DFT results

[DD-r2SCAN] baddeleyite-type hafnium oxide, Si-W pair (Si_Hf–W_Hf), spin state with total moment 1 μB for defect charge +3 and 0 μB for defect charge +2 (remark: the same atoms are lower as another defect; such values missed their lab check): vertical emission energy for radiative electron capture at charge state +3 = 4.41 eV
[HSE06 hybrid DFT] hexagonal La2O3 [P-3m1], Ti on La's site, net spin 0 μB at charge +1 and 1 μB at charge 0 (remark: the host also self-traps holes; such energies were too low in their lab check): vertical PL energy, valence band hole captured by the defect at q = 0 = 2.59 eV
[DD-r2SCAN] β-silicon nitride, Al-C pair (Al_Si–C_Si), spin state with total moment 2 μB for defect charge +1 and 1 μB for defect charge 0 (remark: the same atoms are lower as another defect; such values missed their lab check): vertical emission energy for radiative electron capture at charge state +1 = 5.32 eV, Franck-Condon photoionization energy for hole release from charge +1 = 1.63 eV
[DD-r2SCAN] α-quartz SiO2 [P3221], P on Si's site next to interstitial O, net spin 1 μB at charge 0 and 0 μB at charge -1, in a metastable form at charge 0 (remark: such values missed their lab check): vertical emission energy for radiative electron capture at charge state 0 = 3.67 eV, vertical photoionisation energy for electron release from charge state -1 = 8.26 eV, vertical PL energy, valence band hole captured by the defect at q = -1 = 2.32 eV, Franck-Condon photoionization energy for hole release from charge 0 = 6.91 eV
[HSE06 hybrid DFT] wurtzite gallium nitride [No. 186], Mn-S pair (Mn_Ga–S_N), spin state with total moment 3 μB for defect charge +2 and 4 μB for defect charge +1 (remark: the pair isn't bound at some charges; such energies were too low in their lab check): vertical emission energy for radiative electron capture at charge state +2 = 2.28 eV, Franck-Condon photoionization energy for hole release from charge +2 = 0.94 eV
[HISS] alpha-Al2O3 [R-3c], C on Al's site, net spin 1 μB at charge 0 and 0 μB at charge -1 (remark: it has rearranged away from the named sites; such values missed their lab check): vertical emission energy for radiative electron capture at charge state 0 = 0.87 eV, vertical photoionisation energy for electron release from charge state -1 = 6.62 eV, vertical PL energy, valence band hole captured by the defect at q = -1 = 2.82 eV, Franck-Condon photoionization energy for hole release from charge 0 = 8.57 eV
[HSE06 hybrid DFT] cubic gallium arsenide, Ga-site Fe, spin state with total moment 5 μB for defect charge 0 and 4 μB for defect charge -1 (remark: such energies were too low in their lab check): vertical emission energy for radiative electron capture at charge state 0 = 0.93 eV, vertical photoionisation energy for electron release from charge state -1 = 1.10 eV, vertical PL energy, valence band hole captured by the defect at q = -1 = 0.26 eV, Franck-Condon photoionization energy for hole release from charge 0 = 0.42 eV
[HISS] Cu2O (cuprous oxide) [No. 224], Cu-site Mg, spin state with total moment 0 μB for defect charge +1 and 1 μB for defect charge 0 (remark: it has rearranged away from the named sites; such values missed their lab check): vertical emission energy for radiative electron capture at charge state +1 = 0.49 eV, vertical photoionisation energy for electron release from charge state 0 = 1.00 eV, vertical PL energy, valence band hole captured by the defect at q = 0 = 1.85 eV, Franck-Condon photoionization energy for hole release from charge +1 = 2.37 eV
[DD-r2SCAN] 4H-silicon carbide [No. 186], P-vacancy pair (P_Si–V_C), kk configuration on the C and Si sublattices, M = 0 μ_B (q = +1) and 1 μ_B (q = 0), metastable structure at q = +1 (remark: such values missed their lab check): vertical emission energy for radiative electron capture at charge state +1 = 0.82 eV, vertical photoionisation energy for electron release from charge state 0 = 1.89 eV, vertical PL energy, valence band hole captured by the defect at q = 0 = 1.61 eV, Franck-Condon photoionization energy for hole release from charge +1 = 2.68 eV